DFT results

r²SCAN run on Sr₂Co₂Ge₂C [C2/m, monoclinic] finished: elastic constant (C46) = 9.5 GPa
r²SCAN run on Ca₂HfNbAs₄ (calcium hafnium niobium arsenide) [P2/m, monoclinic] finished: elastic constant (C44) = 68.9 GPa, elastic constant (C55) = 69.4 GPa, elastic constant (C66) = 55.6 GPa, elastic constant (C15) = -24.6 GPa, elastic constant (C25) = 24.8 GPa, elastic constant (C35) = 0.5 GPa
r2SCAN+rVV10 run on WTe₂ (tungsten telluride) [C2/m, monoclinic] finished: elastic constant (C44) = 52.3 GPa, elastic constant (C55) = 13.0 GPa, elastic constant (C66) = 19.4 GPa, elastic constant (C15) = 0.9 GPa, elastic constant (C25) = -3.1 GPa, elastic constant (C35) = -32.5 GPa
r²SCAN run on Sr₇Ge₃ (strontium germanide) [P6₃mc, hexagonal] finished: elastic constant (C11) = 43.0 GPa, elastic constant (C12) = 23.3 GPa, elastic constant (C13) = 15.3 GPa, elastic constant (C33) = 26.8 GPa, elastic constant (C44) = 16.2 GPa
r²SCAN run on Ca2Au2In3Ga [Cm] finished: elastic constant (C11) = 114 GPa, elastic constant (C12) = 40.2 GPa, elastic constant (C13) = 36.2 GPa, elastic constant (C22) = 120 GPa, elastic constant (C23) = 56.1 GPa, elastic constant (C33) = 95.4 GPa
r2SCAN+rVV10 run on C₂₀H₁₆N₄O₁₆Yb₂ [P1̄, triclinic] finished: elastic constant (C11) = 54.9 GPa, elastic constant (C12) = 23.4 GPa, elastic constant (C13) = 26.6 GPa, elastic constant (C22) = 62.4 GPa, elastic constant (C23) = 22.6 GPa, elastic constant (C33) = 53.6 GPa
r²SCAN run on Nb2Ni2Al [Cmmm] finished: elastic constant (C44) = 37.7 GPa, elastic constant (C55) = 81.6 GPa, elastic constant (C66) = 112 GPa
r2SCAN+rVV10 run on C4H12N14O2 [P21/c] finished: elastic constant (C11) = 22.2 GPa, elastic constant (C12) = 11.5 GPa, elastic constant (C13) = 10.0 GPa, elastic constant (C22) = 40.2 GPa, elastic constant (C23) = 25.0 GPa, elastic constant (C33) = 43.7 GPa
r2SCAN+rVV10 run on C₁₂H₁₄CoN₄O₅Se₂ [P1̄, triclinic] finished: elastic constant (C11) = 23.0 GPa, elastic constant (C12) = 8.2 GPa, elastic constant (C13) = 17.4 GPa, elastic constant (C22) = 35.2 GPa, elastic constant (C23) = 14.3 GPa, elastic constant (C33) = 78.2 GPa
r²SCAN run on intermetallic Hf₃TaMn₄ [P4/mmm, tetragonal] finished: elastic constant (C11) = 279 GPa, elastic constant (C12) = 58.8 GPa, elastic constant (C13) = 82.2 GPa, elastic constant (C33) = 183 GPa, elastic constant (C44) = 65.3 GPa, elastic constant (C66) = 51.5 GPa
r2SCAN+rVV10 run on ZnAl₂Te₂Se₂ [C2, monoclinic] finished: elastic constant (C11) = 92.3 GPa, elastic constant (C12) = 33.0 GPa, elastic constant (C13) = 12.4 GPa, elastic constant (C22) = 60.0 GPa, elastic constant (C23) = 31.9 GPa, elastic constant (C33) = 71.3 GPa
r²SCAN run on intermetallic Mg₅Al [P1, triclinic] finished: elastic constant (C44) = 24.3 GPa, elastic constant (C55) = 17.8 GPa, elastic constant (C66) = 19.0 GPa, elastic constant (C14) = 3.4 GPa, elastic constant (C15) = 0.0 GPa, elastic constant (C16) = 0.0 GPa
r2SCAN+rVV10 run on C₁₂H₁₄Br₂I₄N₂Pb [P2₁/c, monoclinic] finished: elastic constant (C46) = -1.1 GPa
r2SCAN+rVV10 run on La3SbSe2 [Immm] finished: elastic constant (C11) = 116 GPa, elastic constant (C12) = 18.0 GPa, elastic constant (C13) = 71.9 GPa, elastic constant (C22) = 168 GPa, elastic constant (C23) = 17.6 GPa, elastic constant (C33) = 114 GPa
r²SCAN run on intermetallic Ag₂Zn₄Al₃ [C2/m, monoclinic] finished: elastic constant (C46) = -9.7 GPa
r²SCAN run on Sc₂ZnS (scandium zinc sulfide) [Cmcm, orthorhombic] finished: elastic constant (C44) = 54.4 GPa, elastic constant (C55) = 89.0 GPa, elastic constant (C66) = 55.8 GPa
r2SCAN+rVV10 run on La₆P₂TeS₃ [C2/m, monoclinic] finished: elastic constant (C44) = 78.4 GPa, elastic constant (C55) = 34.8 GPa, elastic constant (C66) = 30.1 GPa, elastic constant (C15) = 23.0 GPa, elastic constant (C25) = -11.3 GPa, elastic constant (C35) = -9.1 GPa
r2SCAN+rVV10 run on C₈H₈Br₂ [P2₁/c, monoclinic] finished: elastic constant (C44) = 15.8 GPa, elastic constant (C55) = 6.6 GPa, elastic constant (C66) = 8.8 GPa, elastic constant (C15) = 2.7 GPa, elastic constant (C25) = -2.0 GPa, elastic constant (C35) = -1.2 GPa
r2SCAN+rVV10 run on Ge(BF₄)₂ [C2/m, monoclinic] (remark: elastically unstable) finished: elastic constant (C46) = -17.0 GPa
r²SCAN run on Sc₂Co₂Si (scandium cobalt silicide) [Immm, orthorhombic] finished: elastic constant (C11) = 201 GPa, elastic constant (C12) = 103 GPa, elastic constant (C13) = 82.6 GPa, elastic constant (C22) = 271 GPa, elastic constant (C23) = 63.0 GPa, elastic constant (C33) = 171 GPa
r²SCAN run on intermetallic Ti₂Ni [Fd3̄m, cubic] finished: elastic constant (C11) = 227 GPa, elastic constant (C12) = 113 GPa, elastic constant (C44) = 46.6 GPa
r²SCAN run on Y₃AuO₆ (yttrium gold oxide) [P1̄, triclinic] finished: elastic constant (C24) = -10.8 GPa, elastic constant (C25) = -12.8 GPa, elastic constant (C26) = 14.3 GPa, elastic constant (C34) = -4.2 GPa, elastic constant (C35) = -28.4 GPa, elastic constant (C36) = -2.2 GPa
r²SCAN run on TiRh2Ir [P4/mmm] finished: elastic constant (C11) = 412 GPa, elastic constant (C12) = 218 GPa, elastic constant (C13) = 196 GPa, elastic constant (C33) = 431 GPa, elastic constant (C44) = 201 GPa, elastic constant (C66) = 206 GPa
r2SCAN+U run on SrAg₂CoF₈ (strontium silver cobalt fluoride) [P1, triclinic] finished: elastic constant (C44) = 24.6 GPa, elastic constant (C55) = 25.6 GPa, elastic constant (C66) = 28.1 GPa, elastic constant (C14) = 8.8 GPa, elastic constant (C15) = -4.6 GPa, elastic constant (C16) = 4.0 GPa